* SnPt4Se10 (space group #12), 2D form, 2L: PBE+D3(BJ) mean nearest-neighbour (NN) spacing 2.531 Å, thickness between the outermost atoms 8.428 Å, average interlayer distance d 5.195 Å
* Ti2PtZn (space group P4mm), (110) surface, 9.1 Å film: PBE mean nearest-neighbour (NN) spacing 2.635 Å, slab thickness d between the centres of the outermost atoms 7.491 Å, shortest interatomic contact 2.507 Å
* Ba2CuO3 (space group #71), (010)-oriented surface, 8.2-Å-thick slab: PBEsol mean nearest-neighbour (NN) spacing 2.127 Å, slab thickness d between the centres of the outermost atoms 6.545 Å, shortest interatomic contact 1.864 Å
* TiVSi4 (space group #38), (010)-oriented surface, 7.0-Å-thick slab: PBE mean nearest-neighbour (NN) spacing 2.453 Å, slab thickness d between the centres of the outermost atoms 5.657 Å, shortest interatomic contact 2.376 Å